First-principles data

Calculations on the surface reaction CH3CCH_ads → CH2CCH_ads + H_ads on IrAl(110), Al/Ir termination with RPBE//rev-vdW-DF2 yield an activation barrier from the adsorbed reactant of 1.22 eV and an energy of the transition state relative to the gas-phase reactant of -0.60 eV.